According to ωB97M-V/SMD//B3LYP-D4, the aqueous cleavage of the Ti-N bond of Ti(OH)3-NHTi(OH)3 (a cluster model of the oxidised surface of a nitride of Ti) by HF2⁻ (3 further explicit waters, etchant at 1 mol/L, a path on which the metal first binds the new group) (remark: this method missed its lab check; includes the metal's uptake of water; the metal may hold too few waters; forms with a further bridge, which can be much lower, were left out) has an electronic energy of the product complex relative to the separated reactants of -235.3 kJ/mol.
At the ωB97M-V/SMD//B3LYP-D4 level, Si-N hydrolysis in Si(OSiH3)(NH2)2-NHSiH3 (SiON cluster model, aqueous, NH3-assisted) (extra explicit waters: 3, etchant: 1 M, mechanism: associative) (remark: this method missed its lab check) shows an electronic energy of the product complex relative to the separated reactants of -103.8 kJ/mol.
At the ωB97M-V/SMD//B3LYP-D4 level, the wet-etch step in which aqueous H2F3⁻ breaks the Si-O bond of the SiO2 cluster model Si(OSiH3)(OH)F-OSiH3 (extra explicit waters: 3, etchant: 1 M, mechanism: associative) (remark: this method missed its lab check) shows an electronic energy of the product complex relative to the separated reactants of -86.1 kJ/mol.
At the ωB97M-V/SMD//B3LYP-D4 level, aqueous-phase oxidation of the silicon–hydrogen bond in SiH(OH)2-H by peroxyacetic acid (3 more waters included explicitly, 1 mol dm⁻³ etchant, oxidation proceeds stepwise) (remark: this method missed its lab check) shows an electronic energy of the product complex relative to the separated reactants of -505.7 kJ/mol.
According to ωB97M-V/SMD//B3LYP-D4, the aqueous cleavage of the Si-O bond of SiF3-OTi(OH)3 (a cluster model of a silicate of Ti) by acid hydrolysis with H3O⁺ (3 further explicit waters, etchant at 1 mol/L, associative path) (remark: this method missed its lab check; includes the metal's uptake of water; the metal may hold too few waters; forms with a further bridge, which can be much lower, were left out) has an electronic energy of the product complex relative to the separated reactants of -91.6 kJ/mol.
At the ωB97M-V/SMD//B3LYP-D4 level, Si–O bond cleavage in SiF3-OSi(OH)3 (a cluster model of SiO2) by HF in aqueous solution (extra explicit waters: 2, etchant: 1 M, mechanism: associative) (remark: this method missed its lab check) shows an electronic energy of the product complex relative to the separated reactants of -54.9 kJ/mol.
At the ωB97M-V/SMD//B3LYP-D4 level, the aqueous cleavage of the Si-H bond of Si(CH3)3-H (a cluster model of hydrogen-rich SiC or SiCO) by F⁻ (extra explicit waters: 3, etchant: 1 M, mechanism: associative) (remark: this method missed its lab check) shows an electronic energy of the product complex relative to the separated reactants of -19.0 kJ/mol.